Simulation summary

According to r²SCAN+SOC, hole carriers in HgAsP in R3m (remark: The undoped crystal's own electrons and holes change the coefficient by 10 μV/K or more up to 10¹⁸ per cm³ at 600 K and up to 10¹⁹ at 900 K, and the second set's often at heavier doping and lower temperature too. Those values, of which some even have their sign reversed, hang on the gap, and on giving electrons and holes the same relaxation time. r2SCAN usually makes a gap too narrow. HSE06 gives these bands a gap of 0.70 eV) has a Seebeck coefficient at 900 K (doping 1e+18 per cm³) of -84 μV/K, a Seebeck coefficient at 900 K (doping 1e+19 per cm³) of 193 μV/K, a Seebeck coefficient at 900 K (doping 1e+20 per cm³) of 240 μV/K and a Seebeck coefficient at 900 K (doping 1e+21 per cm³) of 80 μV/K.
According to r²SCAN+SOC, conduction electrons in B1 CsH has a Seebeck coefficient at 900 K (doping 1e+18 per cm³) of -660 μV/K, a Seebeck coefficient at 900 K (doping 1e+19 per cm³) of -462 μV/K, a Seebeck coefficient at 900 K (doping 1e+20 per cm³) of -268 μV/K and a Seebeck coefficient at 900 K (doping 1e+21 per cm³) of -103 μV/K.
According to HSE06+SOC, hole carriers in BaAg₂MgV₂O₈ in P3̄ has a Seebeck coefficient at 900 K (doping 1e+18 per cm³) of 861 μV/K, a Seebeck coefficient at 900 K (doping 1e+19 per cm³) of 663 μV/K, a Seebeck coefficient at 900 K (doping 1e+20 per cm³) of 464 μV/K and a Seebeck coefficient at 900 K (doping 1e+21 per cm³) of 264 μV/K.
At the HSE06+SOC level, hole carriers in Ba₃Sc₄O₉ in R3̄m shows a Seebeck coefficient at 900 K (doping 1e+18 per cm³) of 765 μV/K, a Seebeck coefficient at 900 K (doping 1e+19 per cm³) of 567 μV/K, a Seebeck coefficient at 900 K (doping 1e+20 per cm³) of 373 μV/K and a Seebeck coefficient at 900 K (doping 1e+21 per cm³) of 206 μV/K.
According to HSE06+SOC, hole carriers in LaInOSe₂ in P4/nmm has a Seebeck coefficient at 900 K (doping 1e+18 per cm³) of 657 μV/K, a Seebeck coefficient at 900 K (doping 1e+19 per cm³) of 460 μV/K, a Seebeck coefficient at 900 K (doping 1e+20 per cm³) of 273 μV/K and a Seebeck coefficient at 900 K (doping 1e+21 per cm³) of 134 μV/K.
At the r²SCAN+SOC level, hole carriers in LuTa₃O₉ in P2₁/m shows a Seebeck coefficient at 900 K (doping 1e+18 per cm³) of 846 μV/K, a Seebeck coefficient at 900 K (doping 1e+19 per cm³) of 648 μV/K, a Seebeck coefficient at 900 K (doping 1e+20 per cm³) of 449 μV/K and a Seebeck coefficient at 900 K (doping 1e+21 per cm³) of 251 μV/K.
At the HSE06+SOC level, conduction electrons in pseudowollastonite-type BaGeO₃ shows a Seebeck coefficient at 900 K (doping 1e+18 per cm³) of -535 μV/K, a Seebeck coefficient at 900 K (doping 1e+19 per cm³) of -338 μV/K and a Seebeck coefficient at 900 K (doping 1e+20 per cm³) of -156 μV/K.
According to r²SCAN+SOC, hole carriers in ordered Mg₀.₂₅Cd₀.₇₅Se in P4̄3m has a Seebeck coefficient at 900 K (doping 1e+18 per cm³) of 711 μV/K, a Seebeck coefficient at 900 K (doping 1e+19 per cm³) of 513 μV/K, a Seebeck coefficient at 900 K (doping 1e+20 per cm³) of 319 μV/K and a Seebeck coefficient at 900 K (doping 1e+21 per cm³) of 153 μV/K.